Crystal & Case & Theory & Remark & log10 of the uptake rate ratio of Ru(0001) to ZrO$_2$ at 150 °C & log10 of the uptake rate ratio of Ru(0001) to ZrO$_2$ at 250 °C & log10 of the uptake rate ratio of Ru(0001) to ZrO$_2$ at 350 °C \\
\hline
bare Ru(0001) versus hydroxylated monoclinic ZrO2(-111), with 4.5 bridging OH per nm² & initial uptake of dicarbonyl(cyclopentadienyl)(ethyl)ruthenium with no inhibitor, precursor at 10 Pa & transition-state theory on rev-vdW-DF2//r2SCAN+rVV10 (no better than guessing on published processes) & this method missed its lab check on sticking probabilities; first steps on ideal surfaces, not a film's selectivity; this approach missed its lab check on selectivity; uptake on Ru(0001) may be too high & 14.3 & 11.7 & 10.0 \\